r2SCAN shifted to the HSE06 gap run on monoclinic Li3Rh2NpS6 (space group C2/m, #12) finished: calculated onset above band gap = 0.21 eV, onset of direct absorption at 10 per μm = 1.50 eV, direct absorption at 589 nm = 37 per μm, efficiency of an ideal solar cell 0.5 μm thick by direct absorption = 27.1 %
r2SCAN shifted to the HSE06 gap run on trigonal SrRhCuH6 (space group P312, #149) finished: calculated onset above band gap = 1.15 eV, onset of direct absorption at 10 per μm = 2.45 eV, direct absorption at 589 nm = 0.00 per μm, efficiency of an ideal solar cell 0.5 μm thick by direct absorption = 6.7 %
r2SCAN shifted to the HSE06 gap run on orthorhombic YNbCo2Sb2 (space group Pmn21, #31) finished: calculated onset above band gap = 0.17 eV, onset of direct absorption at 10 per μm = 1.91 eV, direct absorption at 589 nm = 24 per μm, efficiency of an ideal solar cell 0.5 μm thick by direct absorption = 27.8 %
r2SCAN shifted to the HSE06 gap run on monoclinic CuCdAlS3 (space group Cm, #8) finished: calculated onset above band gap = 0.32 eV, onset of direct absorption at 10 per μm = 3.45 eV, direct absorption at 589 nm = 0.82 per μm, efficiency of an ideal solar cell 0.5 μm thick by direct absorption = 17.7 %
r2SCAN+rVV10 shifted to the HSE06 gap run on monoclinic K2BiScSe4 (space group P2/m, #10) finished: calculated onset above band gap = 0.41 eV, onset of direct absorption at 10 per μm = 2.95 eV, direct absorption at 589 nm = 0.00 per μm, efficiency of an ideal solar cell 0.5 μm thick by direct absorption = 6.8 %
r2SCAN shifted to the HSE06 gap run on tetragonal Na3VS4 (space group P-421c, #114) finished: calculated onset above band gap = 0.08 eV, onset of direct absorption at 10 per μm = 2.71 eV, direct absorption at 589 nm = 0.00 per μm, efficiency of an ideal solar cell 0.5 μm thick by direct absorption = 11.0 %
r2SCAN+rVV10 shifted to the HSE06 gap run on monoclinic SbAs3Se6 (space group P21/m, #11) finished: calculated onset above band gap = 0.16 eV, onset of direct absorption at 10 per μm = 1.63 eV, direct absorption at 589 nm = 25 per μm, efficiency of an ideal solar cell 0.5 μm thick by direct absorption = 25.7 %
r2SCAN+rVV10 shifted to the HSE06 gap run on InPSe3S (space group P1) finished: calculated onset above band gap = 0.42 eV, onset of direct absorption at 10 per μm = 3.27 eV, direct absorption at 589 nm = 0.00 per μm, efficiency of an ideal solar cell 0.5 μm thick by direct absorption = 4.4 %
r2SCAN shifted to the HSE06 gap run on tetragonal Hf2Pd2InBi (space group I-42d, #122) finished: calculated onset above band gap = 0.52 eV, onset of direct absorption at 10 per μm = 1.41 eV, direct absorption at 589 nm = 48 per μm, efficiency of an ideal solar cell 0.5 μm thick by direct absorption = 9.0 %
r2SCAN+rVV10 shifted to the HSE06 gap run on rhombohedral CsNaSn2Br6 (space group R3, #146) finished: calculated onset above band gap = 0.11 eV, onset of direct absorption at 10 per μm = 2.94 eV, direct absorption at 589 nm = 0.00 per μm, efficiency of an ideal solar cell 0.5 μm thick by direct absorption = 13.0 %
r2SCAN shifted to the HSE06 gap run on tetragonal YScOSe2 (space group P4/nmm, #129) finished: calculated onset above band gap = 1.10 eV, onset of direct absorption at 10 per μm = 2.71 eV, direct absorption at 589 nm = 1.0 per μm, efficiency of an ideal solar cell 0.5 μm thick by direct absorption = 8.7 %
r2SCAN+rVV10 shifted to the HSE06 gap run on triclinic Na2AgPbCl8 (space group P-1, #2) finished: calculated onset above band gap = 0.03 eV, onset of direct absorption at 10 per μm = 1.69 eV, direct absorption at 589 nm = 1.0 per μm, efficiency of an ideal solar cell 0.5 μm thick by direct absorption = 21.9 %
r2SCAN shifted to the HSE06 gap run on marcasite-type RuTe2 finished: calculated onset above band gap = 0.65 eV, onset of direct absorption at 10 per μm = 1.83 eV, direct absorption at 589 nm = 20 per μm, efficiency of an ideal solar cell 0.5 μm thick by direct absorption = 15.4 %
r2SCAN+rVV10 shifted to the HSE06 gap run on orthorhombic V2O4(SO4) (space group Pnma, #62) finished: calculated onset above band gap = 0.60 eV, onset of direct absorption at 10 per μm = 3.50 eV, direct absorption at 589 nm = 0.00 per μm, efficiency of an ideal solar cell 0.5 μm thick by direct absorption = 6.0 %
r2SCAN shifted to the HSE06 gap run on orthorhombic Ir2S3 (space group Pbcn, #60) finished: calculated onset above band gap = 0.29 eV, onset of direct absorption at 10 per μm = 2.38 eV, direct absorption at 589 nm = 2.0 per μm, efficiency of an ideal solar cell 0.5 μm thick by direct absorption = 19.0 %
r2SCAN shifted to the HSE06 gap run on Ba3Sc2AmO9 (space group P-3m1) finished: calculated onset above band gap = 0.27 eV, onset of direct absorption at 10 per μm = 2.61 eV, direct absorption at 589 nm = 3.3 per μm, efficiency of an ideal solar cell 0.5 μm thick by direct absorption = 22.3 %
r2SCAN shifted to the HSE06 gap run on orthorhombic CeY2NpO8 (space group Pmmm, #47) finished: calculated onset above band gap = 0.00 eV, onset of direct absorption at 10 per μm = 2.21 eV, direct absorption at 589 nm = 0.00 per μm, efficiency of an ideal solar cell 0.5 μm thick by direct absorption = 16.1 %
r2SCAN+U+rVV10 shifted to the HSE06 gap run on Co2InBr8 (space group C2/m) finished: calculated onset above band gap = 0.08 eV, onset of direct absorption at 10 per μm = 0.58 eV, direct absorption at 589 nm = 0.85 per μm, efficiency of an ideal solar cell 0.5 μm thick by direct absorption = 11.9 %
r2SCAN+rVV10 shifted to the HSE06 gap run on Cs2PbPuSe4 (space group P2/m) finished: calculated onset above band gap = 0.28 eV, onset of direct absorption at 10 per μm = 1.52 eV, direct absorption at 589 nm = 5.6 per μm, efficiency of an ideal solar cell 0.5 μm thick by direct absorption = 20.7 %
r2SCAN shifted to the HSE06 gap run on orthorhombic In2SnMoO8 (space group Cmmm, #65) finished: calculated onset above band gap = 0.81 eV, onset of direct absorption at 10 per μm = 3.64 eV, direct absorption at 589 nm = 0.00 per μm, efficiency of an ideal solar cell 0.5 μm thick by direct absorption = 3.1 %
r2SCAN shifted to the HSE06 gap run on trigonal CaPtGeO6 (space group P-31c, #163) finished: calculated onset above band gap = 0.20 eV, onset of direct absorption at 10 per μm = 0.79 eV, direct absorption at 589 nm = 13 per μm, efficiency of an ideal solar cell 0.5 μm thick by direct absorption = 15.7 %
r2SCAN+rVV10 shifted to the HSE06 gap run on monoclinic Na3Nd2YTe6 (space group C2/m, #12) (remark: 4f levels left out) finished: calculated onset above band gap = 0.99 eV, onset of direct absorption at 10 per μm = 2.81 eV, direct absorption at 589 nm = 0.00 per μm, efficiency of an ideal solar cell 0.5 μm thick by direct absorption = 5.5 %
r2SCAN+rVV10 shifted to the HSE06 gap run on tetragonal Rb2TlInSe4 (space group I-4, #82) finished: calculated onset above band gap = 0.09 eV, onset of direct absorption at 10 per μm = 2.61 eV, direct absorption at 589 nm = 2.3 per μm, efficiency of an ideal solar cell 0.5 μm thick by direct absorption = 25.5 %
r2SCAN shifted to the HSE06 gap run on orthorhombic Ba4CaCu2O6(CO3) (space group Amm2, #38) (remark: Its Cu is formally divalent, but has no moment here. Opposed spins weren't tried, and may lie lower and have a far wider gap, so this state and its values may be false) finished: calculated onset above band gap = 0.34 eV, onset of direct absorption at 10 per μm = 3.95 eV, direct absorption at 589 nm = 0.00 per μm, efficiency of an ideal solar cell 0.5 μm thick by direct absorption = 8.3 %
r2SCAN+rVV10 shifted to the HSE06 gap run on K2UGeS4 (space group P2/m) finished: calculated onset above band gap = 0.29 eV, onset of direct absorption at 10 per μm = 2.84 eV, direct absorption at 589 nm = 0.00 per μm, efficiency of an ideal solar cell 0.5 μm thick by direct absorption = 10.2 %
r2SCAN+rVV10 shifted to the HSE06 gap run on monoclinic Ba2CeCu2Se5 (space group C2/m, #12) finished: calculated onset above band gap = 0.23 eV, onset of direct absorption at 10 per μm = 1.80 eV, direct absorption at 589 nm = 17 per μm, efficiency of an ideal solar cell 0.5 μm thick by direct absorption = 25.6 %
r2SCAN+rVV10 shifted to the HSE06 gap run on CrGeTe3 (space group R-3) finished: calculated onset above band gap = 0.51 eV, onset of direct absorption at 10 per μm = 1.52 eV, direct absorption at 589 nm = 21 per μm, efficiency of an ideal solar cell 0.5 μm thick by direct absorption = 17.2 %
r2SCAN+rVV10 shifted to the HSE06 gap run on orthorhombic Fr2PdAs2 (space group Cmcm, #63) finished: calculated onset above band gap = 0.62 eV, onset of direct absorption at 10 per μm = 2.11 eV, direct absorption at 589 nm = 9.6 per μm, efficiency of an ideal solar cell 0.5 μm thick by direct absorption = 14.9 %
r2SCAN shifted to the HSE06 gap run on AuGeTeO6 (space group C2/c) finished: calculated onset above band gap = 0.18 eV, onset of direct absorption at 10 per μm = 2.31 eV, direct absorption at 589 nm = 0.00 per μm, efficiency of an ideal solar cell 0.5 μm thick by direct absorption = 15.3 %
r2SCAN+rVV10 shifted to the HSE06 gap run on monoclinic C12H14Cl2N4Pd2 (space group P21/c, #14) finished: calculated onset above band gap = 0.21 eV, onset of direct absorption at 10 per μm = 2.23 eV, direct absorption at 589 nm = 0.00 per μm, efficiency of an ideal solar cell 0.5 μm thick by direct absorption = 15.9 %
r2SCAN+U+rVV10 shifted to the HSE06 gap run on triclinic KCd2MnBr8 (space group P-1, #2) finished: calculated onset above band gap = 0.09 eV, onset of direct absorption at 10 per μm = 1.12 eV, efficiency of an ideal solar cell 0.5 μm thick by direct absorption = 27.1 %
r2SCAN shifted to the HSE06 gap run on tetragonal Ba2TmCu3O6 (space group P4/mmm, #123) (remark: 4f levels left out) finished: calculated onset above band gap = 0.69 eV, onset of direct absorption at 10 per μm = 3.72 eV, direct absorption at 589 nm = 0.00 per μm, efficiency of an ideal solar cell 0.5 μm thick by direct absorption = 2.1 %